Calculations on TlCdAsBr$_6$(11-20) surface (P312) (3.5 Å film) with SevenNet-l3i5 (machine-learned potential) yield a surface energy σ of 0.07 J m⁻².
Calculations on CeRuSi$_3$(100) surface (I4mm) (8.3 Å film) with r²SCAN yield a surface energy σ of 1.49 J m⁻².
Calculations on Sc$_2$PBi(11-20) surface (R3m) (7.4 Å film) with r²SCAN yield a surface energy σ of 1.09 J m⁻².
Calculations on CuAl$_3$(11-20) surface (R-3m) (4.2 Å film) with DFT-LDA (remark: doubtful: it includes the strain energy of another functional's geometry) yield a surface energy σ of 1.43 J m⁻².